Calculated properties

compound	system	theory	remark	smallest bonded Si–H distance [Å]	maximum Si–H bond length [Å]	r(Si-Cl) [Å]	adsorbate–surface Si–O bond length [Å]	z coordinate relative to the highest non-hydrogen atom of the slab without adsorbate [Å]
anatase TiO₂(001) hydroxylated to 4.7 terminal OH groups/nm²	Si atom (in ClH2Si; bonded to 2 H and Cl, and to O of the surface) of the adsorbed product of the step O-H* + SiH2Cl2 → O-SiH2Cl* + HCl, coverage 0.78 per nm²	r2SCAN+rVV10	the real surface's full reconstruction is left out; the product may have lower forms	1.47	1.48	2.05	1.64	1.6